Computed values

Formula & Space group & Case & Method & Remark & Result \\
\hline
TiTe & No. 129 & neutral antisite Ti on the Te sublattice, periodic cell with 32 atoms & HSE06+D3(BJ) & - & DOS within ~0.4 eV of E_F 0.480 states/eV per atom \\
AgYOSe(11-20) & No. 166 & slab thickness = 9.9 Å & TASK & - & ionization potential 5.0 eV \\
Zn₄AuPt₃(110) & No. 123 & slab thickness = 10.1 Å & DFT-r2SCAN & doubtful & DOS within ~0.2 eV of E_F 0.366 states/eV per atom \\
CuLi₅O₄ & No. 12 & - & N12-SX & - & strong-absorption edge at α = 10 × 10⁴ cm⁻¹ 3.389 eV; reflectance at 589 nm 12.23 %; refractive index at 589 nm 2.075; extinction coefficient k at 589 nm 0.000; refractive index at 193 nm 1.141; extinction coefficient k at 193 nm 0.777 \\
PdV₅(110) & No. 12 & slab thickness = 11.4 Å & DFT-r2SCAN & - & specific surface energy 2.7 J/m² \\
wolframite-type MoNiO₄ & - & P atom occupying a Ni lattice site, 1 of 4 replaced & DFT-r2SCAN & not the ground state; doubtful & unit-cell parameter a 4.579 Å; unit-cell parameter b 5.894 Å; lattice constant c 4.866 Å; mean dopant–neighbour distance over the 6 closest atoms 1.975 Å; volumetric strain based on volume per atom 4.373 % \\
BiKO₂ & No. 15 & Pb atom occupying a Bi lattice site, 1 of 8 replaced & DFT-HSE06 & doubtful: it includes the strain energy of another functional's geometry & ΔE_sub 1.5 eV \\
AlCdSbS(11-20) & No. 160 & slab thickness = 4.3 Å & HISS & - & computed minimum direct band gap 3.184 eV \\
PtY₂Si & No. 38 & - & DFT-PBEsol & - & bulk modulus K 99 GPa \\
MgMoRh2 & P4/mmm & Cd substituting for Mg, 1 in 8 & DFT-r2SCAN & - & DOS within ~0.4 eV of E_F 0.634 states/eV per atom \\
Pt₃Ba & No. 12 & Hf atom occupying a Ba lattice site (20-fold site), 1 of 9 replaced & DFT-HSE06 & doubtful: it includes the strain energy of another functional's geometry & ΔE_sub 1.0 eV \\
InPd₆Sb & No. 187 & neutral N interstitial, 24-atom supercell, referenced to the pure elements & DFT-r2SCAN & - & E_form 2.7 eV \\